First-principles data

We ran PBEsol + Boltzmann transport with a constant relaxation time on rhombohedral SrCu₄As₂ [R-3m] (DFT-r2SCAN optimised crystal structure) (remark: the same calculation in r2SCAN missed its lab check on Hall coefficients for a constant mean free path) and found that its low-field Hall coefficient R_0 for H ∥ a at T = 295 K is -6.92 ×10⁻¹⁰ m³/C, its R_H (ordinary, B → 0, B ∥ c, T = 295 K, negative if electron-like) is 3.66 ×10⁻¹⁰ m³/C and its orientationally averaged weak-field ordinary Hall coefficient at 295 K is -3.39 ×10⁻¹⁰ m³/C.

We ran r2SCAN with spin–orbit coupling + Boltzmann transport with a constant mean free path on CaRh2Si2 [I4/mmm] (r2SCAN structure) (remark: the same calculation in r2SCAN missed its lab check; the mean Hall coefficient's sign depends on the scattering that is assumed) and found that its low-field Hall coefficient R_0 for H ∥ a at T = 295 K is 2.11 ×10⁻¹⁰ m³/C, its R_H (ordinary, B → 0, B ∥ c, T = 295 K, negative if electron-like) is -4.27 ×10⁻¹⁰ m³/C and its orientationally averaged weak-field ordinary Hall coefficient at 295 K is -0.020 ×10⁻¹⁰ m³/C.